* double perovskite Sr₂ScSbO₆ (space group P2₁/c): HSE06 hybrid DFT (remark: without LO-TO splitting) highest-frequency Γ mode without LO–TO splitting 789 cm-1